Computed values

Y6In2N (Fm-3m), Tl_In, 1 in every 8 substituted / vdW-DF-cx (remark: doubtful: it includes the strain energy of another functional's geometry) / substitution energy E_sub 0.24 eV